First-principles data

r2SCAN+rVV10 gives the etch step NF3(g) → 2 F (each on 2 Rh) + F (on 3 Rh) + N (on 3 Rh) (NF3 breaking its N-F bond) on bare Rh(111) surface (0.99 nm^2 surface supercell) (remark: r2SCAN+rVV10's magnetism here may be an artefact) a fluorine-nitrogen distance in the transition-state geometry, for the bond that breaks of 1.57 Å and a lower bound on the imaginary frequency of the transition state of 225 cm⁻¹.